First-principles data

At the SevenNet-0 (machine-learned potential) level, In2Tl2Al3P7 (R3m) shows a Hill shear modulus of 26.88 GPa, a modulus of elasticity (Hill average) of 70.86 GPa, a C11 of 109.1 GPa, a C12 of 48.77 GPa, a C13 of 42.35 GPa and a C33 of 100.4 GPa.
According to MACE-MPA-0 (machine-learned potential), Au4Ag4Cd (I4/mmm) has a Hill shear modulus of 24.42 GPa, a modulus of elasticity (Hill average) of 67.57 GPa, a C11 of 134.4 GPa, a C12 of 64.92 GPa, a C13 of 88.25 GPa and a C33 of 117.2 GPa.
At the PBEsol level, CsHSb2MoO9 (P2_1/c) shows a Hill shear modulus of 16.12 GPa, a modulus of elasticity (Hill average) of 41.51 GPa, a Hill-averaged Poisson ratio of 0.288, a polycrystalline longitudinal sound velocity of 3.461 km/s and a transverse acoustic velocity vT in polycrystalline form of 1.889 km/s.
At the LDA level, cubic copper nitride shows a Hill shear modulus of 43.47 GPa, a modulus of elasticity (Hill average) of 118.4 GPa, a C11 of 301.5 GPa, a C12 of 64.39 GPa, a C44 of 18.75 GPa and a Hill-averaged Poisson ratio of 0.362.
According to PET-OMat-S (machine-learned potential), V5Fe (Cmmm) has a Hill shear modulus of 45.35 GPa, a modulus of elasticity (Hill average) of 126.0 GPa, a Hill-averaged Poisson ratio of 0.390, a polycrystalline longitudinal sound velocity of 6.097 km/s, a transverse acoustic velocity vT in polycrystalline form of 2.594 km/s and an elastic-constant Debye temperature TD of 373.7 K.
According to EAM (force field), CuNiPt2 (P-1) has a Hill shear modulus of 51.24 GPa, a modulus of elasticity (Hill average) of 141.7 GPa, a Hill-averaged Poisson ratio of 0.383, a polycrystalline longitudinal sound velocity of 4.009 km/s, a transverse acoustic velocity vT in polycrystalline form of 1.748 km/s and an elastic-constant Debye temperature TD of 252.0 K.
According to LDA, Tl3ClBr2 (P-3m1) has a Hill shear modulus of 8.71 GPa, a modulus of elasticity (Hill average) of 23.64 GPa, a C11 of 40.03 GPa, a C12 of 17.23 GPa and a C13 of 25.60 GPa.
According to PET-OMAD-S+D3(BJ) (machine-learned potential), Rb4CdAs2 (R-3m) has a Hill shear modulus of 7.78 GPa, a modulus of elasticity (Hill average) of 20.20 GPa, a C11 of 27.69 GPa, a C12 of 10.66 GPa, a C13 of 8.60 GPa and a C33 of 40.22 GPa.
At the EAM (force field) level, Ti3Mo2Cu (P-3m1) shows a Hill shear modulus of 61.45 GPa, a modulus of elasticity (Hill average) of 160.3 GPa, a C11 of 234.6 GPa, a C12 of 92.74 GPa, a C13 of 79.91 GPa and a C33 of 256.9 GPa.
At the PET-MAD-S 1.6 (machine-learned potential) level, Ga5AlN3P3 (Cm) shows a Hill shear modulus of 70.62 GPa, a modulus of elasticity (Hill average) of 177.1 GPa, a Hill-averaged Poisson ratio of 0.254, a HV (empirical estimate) of 10.66 GPa, a polycrystalline longitudinal sound velocity of 6.800 km/s and a transverse acoustic velocity vT in polycrystalline form of 3.904 km/s.
According to PBEsol, Cu2MnSiSSe3 (Cm) (lattice fixed to that of Cu2CdSiSSe3) has a Hill shear modulus of 25.69 GPa, a modulus of elasticity (Hill average) of 67.48 GPa, a maximum spin magnetic moment on a single atom of 4.186 Bohr magnetons, a Hill-averaged Poisson ratio of 0.313, a polycrystalline longitudinal sound velocity of 4.481 km/s and a transverse acoustic velocity vT in polycrystalline form of 2.336 km/s.
According to rigid-ion Morse (force field), Ba4Zr3O10 (I4/mmm) has a Hill shear modulus of 73.86 GPa, a modulus of elasticity (Hill average) of 188.8 GPa, a C11 of 324.0 GPa, a C12 of 68.05 GPa, a C13 of 60.60 GPa and a C33 of 258.8 GPa.